DFT results

According to RPBE, the (101) face of tetragonal Ba3MnO5 [I4/mcm, No. 140] has a RPBE adsorption energy of H of -0.89 eV.
At the DFT-r2SCAN level, orthorhombic Ga6La [Cmcm, No. 63] shows a volume per atom of 20.4 Å^3/atom.
At the r2SCAN+rVV10 level, hexagonal CsMo20P16Sb8 [P-6m2, No. 187] shows a volumetric mass density of 6.82 g cm⁻³, an E_compound − E_competing phases of 39 meV/atom, a cohesive energy per atom of 4.95 eV atom⁻¹ and an electronic density of states at the Fermi level N(EF) of 0.53 per eV per atom.
At the r2SCAN+rVV10 level, the (11-20) face of trigonal HfS2Se2Zr [P3m1, No. 156] shows a surface energy of 0.98 J/m².